First-principles data

With MACE-MPA-0 (machine-learned potential), we obtain for the (0001) face of SnCu3 (P63/mmc) (film thickness 8.6 Å) a surface energy per unit area of 0.8 J/m2. With PBE, we obtain for the (001) face of orthorhombic MnP (Pnma) (film thickness 11.7 Å) a surface energy per unit area of 2.0 J/m2. With PBEsol, we obtain for the (100) face of FeMnCaP2 (I-4m2) (film thickness 5.7 Å) (remark: doubtful) a surface energy per unit area of 2.1 J/m2. With MACE-MPA-0 (machine-learned potential), we obtain for the (110) surface of TiCo2Al2 (I4mm) (6.0 Å film) a surface energy per unit area of 1.8 J/m2.